Calculated properties

Calculations on tetragonal Zn2AgPt3 (P4/mmm) with DFT-r2SCAN yield a volume of 14.8 Å³/atom. With r2SCAN+rVV10, we obtain for C8H16N6NiO4 (P21/c) a mean Bader basin volume (Ni) of 12.9 Å³, a mean Bader basin volume (C) of 6.5 Å³, a mean Bader basin volume (O) of 14.0 Å³, a mean Bader basin volume (N) of 14.3 Å³ and a mean Bader basin volume (H) of 5.6 Å³. With r2SCAN+rVV10, we obtain for monoclinic W2NaO2F9 (P2/c) an energy above hull of 0.0 meV/atom, a cohesive energy of 5.12 eV/atom, a density of 4.80 g/cm³ and a formation energy with spin-orbit coupling of -2.859 eV/atom. Calculations on Cs2PbPdCl6 (Fm-3m) with DFT-HSE06 yield a calculated least direct gap of 1.58 eV. With r2SCAN+rVV10, we obtain for NaPmSe2 (R-3m) a mean Bader charge (Na) of 0.86 e, a mean Bader charge (Pm) of 1.87 e and a mean Bader charge (Se) of -1.37 e. Calculations on monoclinic ZnIrTi4 (C2/m) with DFT-r2SCAN yield a volume of 15.7 Å³/atom. With r2SCAN+U, we obtain for BaCu(TeO3)2 (C2/c) a magnetic moment of 0.00 μB/atom. With DFT-r2SCAN, we obtain for monoclinic Ga3Zn8Ba3 (C2/m) an electrons per atom (filled shells, Ga 4p) of 3.1 and a band centre from the Fermi level (filled shells, Ga 4p) of -2.20 eV.